Simulation summary

CoPd2Sc4Zn (R-3m) was studied in mBEEF, where its formation energy equals -0.68 eV/atom.
Within HSE, BIn3P4 (R3m) is found to have a calculated band gap of 0.44 eV.
Al5CoNiRu3 (P4mm) (at 8 GPa) was studied in GGA-PBEsol, where its volume equals 12.1 Å³/atom.
Ba2PbTiO6 (Fm-3m) (+3% biaxial strain in the (001) plane) was studied in GW (G0W0@PBE), where its calculated smallest direct gap equals 2.191 eV.